Calculated properties

Rb<sub>2</sub>ZnI<sub>3</sub>Cl (space group Immm, No. 71) was studied in EV93 (remark: doubtful), where its hole mass (harmonic mean over directions) equals 1.883 m_e. Rh2In3 (space group P-3m1) was studied in r2SCAN+SOC, where its volume equals 19 Å³ per atom.